Simulation summary

With r2SCAN+rVV10, we obtain for the band of the bend of SiH bonded to three Si (2 modes per cell) at the reacting site before the step H* + H* → H2(g) (at neighbouring atoms of two dimers in one row (Si-H and Ge-H)) on otherwise clean Si(001)-2×1 (2.4 nm² cell) a harmonic wavenumber (intensity-weighted mean) of 617 cm-1 and a harmonic wavenumber with D in place of H of 455 cm-1.